{"compound": "Mg23RuMo8O48", "space_group": "R3", "method": "HSE06", "calculated band gap with SOC [eV]": 1.95, "density ρ [g/cm^3]": 4.36, "signed distance to the hull of all other phases (positive above) [meV/atom]": 71}
{"compound": "rhombohedral Ir₁₅Pd₂Ag₁₅S₃₂", "space_group": "No. 166", "method": "r2SCANh", "calculated band gap with SOC [eV]": 0.99, "density ρ [g/cm^3]": 7.65, "signed distance to the hull of all other phases (positive above) [meV/atom]": 23}
{"compound": "tetragonal Zn₈Cd₄Mg₃PbSe₁₆", "space_group": "No. 115", "method": "HSEsol", "calculated band gap with SOC [eV]": 1.00, "density ρ [g/cm^3]": 5.18, "signed distance to the hull of all other phases (positive above) [meV/atom]": 58}
{"compound": "triclinic Al₁₅Cu₁₆TlTe₁₆S₁₆", "space_group": "No. 1", "method": "B3LYP", "calculated band gap with SOC [eV]": 1.91, "density ρ [g/cm^3]": 4.50, "signed distance to the hull of all other phases (positive above) [meV/atom]": 59}
{"compound": "monoclinic Mo₇MnCa₂Sr₅NaO₃₂", "space_group": "No. 3", "method": "HSE06", "calculated band gap with SOC [eV]": 2.29}
{"compound": "monoclinic SnZrO₃", "space_group": "No. 14", "method": "HSE06", "calculated band gap with SOC [eV]": 3.00, "signed distance to the hull of all other phases (positive above) [meV/atom]": 53}
{"compound": "tetragonal Zn₁₄CuTlS₁₆", "space_group": "No. 121", "method": "r2SCANh", "calculated band gap with SOC [eV]": 1.68, "density ρ [g/cm^3]": 4.42, "signed distance to the hull of all other phases (positive above) [meV/atom]": 14}
{"compound": "monoclinic Sn₆Al₃PtPd₅Ni₃Hf₉Li₃", "space_group": "No. 8", "method": "HSE06", "calculated band gap with SOC [eV]": 0.71}
{"compound": "triclinic Al₇GaLa₇PbO₂₄", "space_group": "No. 1", "method": "r2SCANh", "calculated band gap with SOC [eV]": 1.51, "density ρ [g/cm^3]": 6.89, "signed distance to the hull of all other phases (positive above) [meV/atom]": 36}
{"compound": "triclinic ordered Hg₀.₃₁₂₅Cd₀.₆₈₇₅P₂", "space_group": "No. 1", "method": "HSE06", "calculated band gap with SOC [eV]": 2.04}
{"compound": "rhombohedral TaBa₆KSi₆F₄₂", "space_group": "No. 148", "method": "HSE06", "calculated band gap with SOC [eV]": 6.85}
{"compound": "triclinic ScAgSr₄Te₂O₁₂", "space_group": "No. 2", "method": "HSE06", "calculated band gap with SOC [eV]": 3.10}
{"compound": "rhombohedral Sn₁₅Zn₁₆TeO₄₈", "space_group": "No. 146", "method": "r2SCANh", "calculated band gap with SOC [eV]": 2.23, "density ρ [g/cm^3]": 6.85, "signed distance to the hull of all other phases (positive above) [meV/atom]": 59}